Computed values

We ran HSE06 on monoclinic OsP$_4$H$_4$ in C2/m, monoclinic and found that its computed E$_g$ is 0.00 eV.
We ran r2SCAN on tetragonal Ga$_4$SiTe$_4$ in I$\bar{4}$, tetragonal and found that its heat of formation is -0.35 eV/atom.
When orthorhombic VCo$_5$Pt$_2$ in Pmmn, orthorhombic is calculated with PBEsol+DMFT at 600 K with a fixed double counting, the percentage of magnetic-ion-derived states at the poorer edge of the DMFT gap E$_g$, reported as 0 if E$_g$ is zero or set by a wide band is 0.0 %.
We ran HSE06 on cubic Na$_6$VO$_5$Br in F$\bar{4}$3m, cubic and found that its computed direct band gap is 4.15 eV.
When rhombohedral CsKSe in R$\bar{3}$m, rhombohedral is calculated with PBE, the ρ is 3.08 g/cm3, the signed distance to the hull of all other phases (positive above) is 14 meV per atom and the E$_{coh}$ is 2.48 eV/atom.
When tetragonal BaPd$_2$Sb$_2$ in I4/mmm, tetragonal is calculated with r2SCAN, the heat of formation is -0.86 eV/atom.
We ran PBE on monoclinic K$_3$Cu$_8$Se$_6$ in C2/m, monoclinic and found that its ρ is 5.13 g/cm3, its signed distance to the hull of all other phases (positive above) is 12 meV per atom, its E$_{coh}$ is 3.20 eV/atom and its total density of states (TDOS) at E$_F$ is 0.34 per eV per atom.
When L12 Ni$_3$Ga is calculated with r2SCAN, the net spin moment is 0.24 Bohr magnetons per atom. Experimentally, Ni3Ga (Pm-3m) has a saturation moment per atom of 0.029 μB (doped with 0.1 at.% Fe; printed per Fe atom, magnetization).